Simulation summary

| Crystal | Space group | Method | Result |
|---|---|---|---|
| hexagonal Hf₃Ti₂Sn₃ | P6₃/mcm | r²SCAN | PDOS(EF) of hafnium 5d orbitals per eV per atom of Hf 0.55; PDOS(EF) of titanium 3d orbitals per eV per atom of Ti 1.02; PDOS(EF) of tin 5s orbitals per eV per atom of Sn 0.004; PDOS(EF) of tin 5p orbitals per eV per atom of Sn 0.065 |
| tetragonal Ni₉AlAs₂ | P4/mmm | r²SCAN | PDOS(EF) of nickel 3d orbitals per eV per atom of Ni 0.51; PDOS(EF) of aluminum 3p orbitals per eV per atom of Al 0.086; PDOS(EF) of arsenic 4s orbitals per eV per atom of As 0.010; PDOS(EF) of arsenic 4p orbitals per eV per atom of As 0.29 |